First-principles data

Task: estimate the r2SCAN result for Dion–Jacobson RbNaCa2Nb4O13.
Answer: average QTAIM atomic volume of Rb 28.3 Å3, average QTAIM atomic volume of Na 8.9 Å3, average QTAIM atomic volume of Ca 12.4 Å3, average QTAIM atomic volume of Nb 9.0 Å3 and average QTAIM atomic volume of O 14.9 Å3

Q: What does r2SCAN give for the Sr-Pd-Ag compound Sr3Pd7Ag2 [R-3m, rhombohedral]?
A: The real relative permittivity (n² − k²) at 633 nm is -3.8 and the imaginary part of the dielectric constant at a wavelength of 633 nm is 22.

Q: What does r2SCAN give for the Tm-Pd-In compound Tm5Pd2In4 [Pbam, orthorhombic]?
A: The enthalpy of formation is -0.8 eV/atom.

Task: estimate the r2SCAN result for RbSrAlF6 [Imma].
Answer: electron density-of-states effective mass 0.54 m_e, effective conduction band density of states (300 K) 1e+19 cm⁻³, CB1–CB2 separation 2.14 eV, hole effective mass mh* 11 m_e, m*_DOS,h 20 m_e and VB effective density of states at 300 K 2.2e+21 cm⁻³

Q: What does HSE06 give for Fr5AuPoO2 [P4/mmm, tetragonal]?
A: The theoretical Eg is 1.6 eV.

Task: estimate the HSE06 result for C4H8F4O2Te [C2/c, monoclinic].
Answer: theoretical Eg 5.3 eV

Task: estimate the r2SCAN+rVV10 result for KTl2Np3S8 (potassium thallium neptunium sulfide) [R3m, rhombohedral].
Answer: enthalpy of formation -1.4 eV/atom

Task: estimate the HSE06 result for Rb2PbPdBr6 [Fm-3m].
Answer: theoretical Eg 1.0 eV

Q: What does r2SCAN give for ZnH4C4O4 [C2, monoclinic]?
A: The bandgap pressure coefficient αP is -86.0 meV/GPa, the theoretical slope of Eg versus the natural logarithm of volume is 1.42 eV, the theoretical direct-gap volume deformation potential aV is 0.35 eV and the B is 16.6 GPa.

Q: What does r2SCAN+rVV10 give for Ba5GaAt5 [C2/m, monoclinic]?
A: The theoretical Eg is 0.0 eV.

Task: estimate the HSE06 result for LiCeZrS4 (lithium cerium zirconium sulfide) [Imma, orthorhombic].
Answer: theoretical Eg 1.8 eV

Task: estimate the r2SCAN result for Ba3Cu2PuO9 (barium copper plutonium oxide) [C2/m, monoclinic].
Answer: theoretical smallest direct band-gap energy Eg,dir 0.86 eV and theoretical electronic band gap Eg with SOC included 0.54 eV

Task: estimate the r2SCAN result for Sr5Pa5O18 (strontium protactinium oxide) [P-1, triclinic].
Answer: theoretical energy gap Eg in the insulating spin channel 3.61 eV

Q: What does HSE06 give for LaAgTa2O7 [I-4m2]?
A: The theoretical Eg is 3.0 eV.

Task: estimate the r2SCAN result for RbF2 (rubidium fluoride) [I4/mmm, tetragonal].
Answer: electron density-of-states effective mass 13 m_e, effective conduction band density of states (300 K) 1.2e+21 cm⁻³, hole effective mass mh* 12 m_e, m*_DOS,h 22 m_e, VB effective density of states at 300 K 2.6e+21 cm⁻³ and spacing between the uppermost valence band and the next one of like spin 0.01 eV

Task: estimate the r2SCAN+rVV10 result for La2WTe6O18 [P3c1, trigonal].
Answer: per-atom electron population of the occupied Te(5s) states 1.4, centre of gravity of the occupied Te 5s states with respect to the top of the valence band -8.14 eV, per-atom electron population of the occupied Te(5p) states 1.9, centre of gravity of the occupied Te 5p states with respect to the top of the valence band -4.42 eV, per-atom electron population of the occupied O(2p) states 4.9 and centre of gravity of the occupied O 2p states with respect to the top of the valence band -2.75 eV

Q: What does r2SCAN+rVV10 give for GeTeSe [P21/m, monoclinic]?
A: The per-atom electron population of the occupied Ge(4s) states is 1.7, the occupied Ge 4s band centre relative to EF is -7.85 eV, the per-atom electron population of the occupied Ge(4p) states is 2.2, the per-atom electron population of the occupied Te(5s) states is 1.9, the occupied Te 5s band centre relative to EF is -11.66 eV and the per-atom electron population of the occupied Te(5p) states is 4.0.

Task: estimate the r2SCAN+rVV10 result for NaFeS2 (sodium iron sulfide) [C2/m, monoclinic].
Answer: nearest-neighbour bond length d(Fe–S) 2.22 angstrom and nearest-neighbour bond length d(Na–S) 2.78 angstrom

Task: estimate the r2SCAN result for Ag8ZnAl2 [C2/m].
Answer: average Ag Bader charge -0.31 e, average Zn Bader charge 0.33 e and average Al Bader charge 1.07 e

Task: estimate the r2SCAN+rVV10 result for Eu2AgTe4 (europium silver telluride) [P-4m2, tetragonal].
Answer: abs(m_spin) on Eu (SOC) 6.75 μB and total spin magnetization with SOC 13.50 μB per formula unit

Q: What does r2SCAN give for the Sc-Zn-Al compound Sc2Zn4Al3 [Cmce, orthorhombic]?
A: The L* (CIELAB colour) is 81, the a* is 1, the b* (CIELAB color) is 2 and the C* (CIELAB color) is 3.

Q: What does r2SCAN shifted to the HSE06 gap give for TlHP2O7 [P21/c, monoclinic]?
A: The long-wavelength refractive index is 1.69, the electronic contribution to the dielectric constant is 2.87, the n(589 nm) is 1.72, the long-wavelength birefringence is 0.054, the optical birefringence at 589 nm is 0.058 and the Abbe no. is 33.

Q: What does r2SCAN+rVV10 give for C8H6MoO3 [P21/c]?
A: The enthalpy of formation is -0.3 eV/atom.

Task: estimate the r2SCAN+rVV10 result for LaAuOSe [P21, monoclinic].
Answer: average QTAIM atomic volume of La 19.5 Å3, average QTAIM atomic volume of Au 25.4 Å3, average QTAIM atomic volume of O 13.7 Å3 and average QTAIM atomic volume of Se 29.1 Å3